{"formula": "Cd(OH)2", "sg": "Fdd2", "xc": "r2SCAN+D4", "magnetic moment [μB/atom]": 0.00}